Calculated properties

When BaSrZr2O6 [Amm2] (+1.5% biaxial strain in the (001) plane) is calculated with SevenNet-l3i5 (machine-learned potential), the volume per atom is 15.4 A^3/atom.
When orthorhombic AsCl$_{3}$ [#19] (uniaxially strained by -2% along [001]) is calculated with r2SCAN+D3(BJ), the volume per atom is 27.4 A^3/atom.
We ran r²SCAN on orthorhombic potassium copper antimonide (K$_{2}$CuSb) [#63] and found that its reciprocal of the direction-averaged inverse hole effective mass is 1.393 m0.
We ran PET-OMAD-S (machine-learned potential) on In4PAs3 [P-43m] (+1.6% uniaxial strain along [111], other dimensions held) (remark: without LO-TO splitting) and found that its highest optical phonon frequency at Γ is 289 cm⁻¹.
We ran HSE on tetragonal lead titanium tin oxide (Pb$_{2}$TiSnO$_{6}$) [#87] ((110) biaxial strain, ε = +1%) and found that its theoretical band gap E$_{g}$ is 3.32 eV.
When hexagonal chromium nitride (CrN) [#187] (lattice fixed to that of WN) is calculated with GGA-PBE, the lowest zone-centre optic mode frequency (negative when imaginary) is -256.4 cm⁻¹.
We ran MACE-MPA-0 (machine-learned potential) on orthorhombic V-Re-Sn compound VRe$_{2}$Sn [#40] and found that its volume per atom is 16.1 A^3/atom.
When tetragonal strontium scandium silicide (SrSc$_{2}$Si$_{2}$) [#99] is calculated with GGA-PBEsol, the theoretical band gap E$_{g}$ is 0.34 eV.
We ran GGA-PBE on Ga2AlP3 [P3m1] (-1% biaxial strain in the (11-20) plane) and found that its out-of-plane strain ε$_{⊥}$ for the (11$\bar{2}$0) orientation is 0.559 %.
When wurtzite AlN [#186] is calculated with MACE-MPA-0+D3(BJ) (machine-learned potential), the G$_{H}$ is 108.0 GPa, the E$_{VRH}$ is 269.5 GPa, the elastic stiffness constant C$_{11}$ is 373.9 GPa, the elastic stiffness constant C$_{12}$ is 139.7 GPa, the elastic stiffness constant C$_{13}$ is 98.37 GPa and the elastic stiffness constant C$_{33}$ is 237.2 GPa. Measurements on AlN (P63mc) find a shear modulus of 131 GPa, a Young's modulus of 330 GPa (hexagonal), a C11 of 410 GPa (wurtzite, 300 K), a C12 of 149 GPa (wurtzite, 298 K), a C13 of 99 GPa (wurtzite, 298 K) and a C33 of 395 GPa (wurtzite).
When rhombohedral sodium bismuth niobium oxide (Na$_{2}$BiNbO$_{6}$) [#146] is calculated with GGA-PBEsol (remark: without LO-TO splitting), the highest optical phonon frequency at Γ is 783 cm⁻¹.
We ran HSE06@PBE on orthorhombic AlB$_{3}$N$_{4}$ [#25] (under 1 GPa pressure) and found that its theoretical min. direct gap is 4.163 eV.
We ran GGA-PBE on orthorhombic Pd-Ni-Ag-In compound PdNi$_{6}$AgIn$_{4}$ [#25] and found that its heat of formation is -0.02 eV per atom.
When Ni2Al3 [P-3m1] (on the lattice of Pt2Al3) is calculated with GGA-PBE (remark: without LO-TO splitting), the highest optical phonon frequency at Γ is 267 cm⁻¹.
We ran r²SCAN on Mg2CeCu9 [No. 194] (-1% (11-20) biaxial strain) and found that its electronic DOS in a window of about ±0.4 eV centered on the Fermi energy is 0.762 states/eV per atom.
When trigonal ordered ZnS$_{0.5}$Se$_{0.5}$ [#156] is calculated with GGA-PBEsol, the volume per atom is 20.7 A^3/atom.